Computed values

formula	space group	system	functional	result
rhombohedral MgZn4S4Te	R3m	(11-20) surface, 5.9 Å thick	r2SCAN+rVV10+SOC	calculated band gap 2.5 eV
tetragonal Sc4CS3	I4/mmm	(100) surface, 5.0 Å thick	r2SCAN meta-GGA	work function 2.9 eV
monoclinic Mg3ZnHgSTe4	Cm	-	HSE06 hybrid DFT	volume 31 Å³ per atom
CuHg2InSe4	Cm	-	r2SCAN meta-GGA	lattice constant a 15.74 Å; lattice constant b 4.228 Å; lattice constant c 7.297 Å; density 6.900 g/cm³; mean distance to the nearest neighbour 2.525 Å; β of the conventional cell 117.5 °